{"formula": "trigonal S2V", "sg": "P-3m1, trigonal", "xc": "DFT-LDA", "remark": "doubtful: it includes the strain energy of another functional's geometry", "formation energy [eV/atom]": -1.06}